Computed values

wurtzite AlN (P63mc, no. 186), substitutional Mn on the Al site, charge -1, spin 5/2, about C3v symmetry, nucleus: Al with 4 N at 1.89 Å, 4.99 Å from the atom with the most spin
functional: DFT-HSE06
remark: the isotropic part lacks core polarization
smallest-magnitude principal value of the ²⁷Al hyperfine tensor: 1.04 MHz
intermediate-magnitude principal component of A(²⁷Al): 1.04 MHz
²⁷Al principal hyperfine constant A_ii (largest in magnitude): 1.79 MHz